1. BiSbSe3 in R3m, -0.5% biaxial strain in the (0001) plane: PET-OMAD-S+D3(BJ) (machine-learned potential) (remark: without LO-TO splitting) top optical phonon 201 cm⁻¹
2. As1 C1 K1 O1 in R3m: SevenNet-0 (machine-learned potential) (remark: without LO-TO splitting) top optical phonon 1943 cm⁻¹
3. ordered CuBr0.5I0.5 in R3m: GFN1-xTB (tight binding) (remark: without LO-TO splitting) top optical phonon 192 cm⁻¹
4. Cd2 Hg1 S3 in P3m1: PBE (remark: without LO-TO splitting) top optical phonon 276 cm⁻¹
5. MoSeTe in R3m, -1.2% biaxial strain in the (0001) plane: LDA (remark: without LO-TO splitting) top optical phonon 325 cm⁻¹
6. TaSe2 (tantalum diselenide), two-dimensional crystal, biaxial in-plane strain ε = -1%: PBE (remark: without LO-TO splitting) top optical phonon 254 cm⁻¹
7. Ge4 Pd2 Pt1 Ru1 in Pm: MACE-MPA-0 (machine-learned potential) (remark: without LO-TO splitting) top optical phonon 224 cm⁻¹
8. Eu6AgIn in P-6m2: PET-OMat-S (machine-learned potential) (remark: without LO-TO splitting) top optical phonon 98 cm⁻¹
9. O8 Pb1 Si1 Zr2 in I-4: MACE-MPA-0+D3(BJ) (machine-learned potential) (remark: without LO-TO splitting) top optical phonon 767 cm⁻¹
10. antifluorite Rb2Te in Fm-3m: PBEsol (remark: without LO-TO splitting) top optical phonon 83 cm⁻¹
11. Na2AgScF6 in Fm-3m: PBEsol (remark: without LO-TO splitting) top optical phonon 557 cm⁻¹
12. Ga3Al2SbAs4 in R3m: GFN1-xTB (tight binding) (remark: without LO-TO splitting) top optical phonon 342 cm⁻¹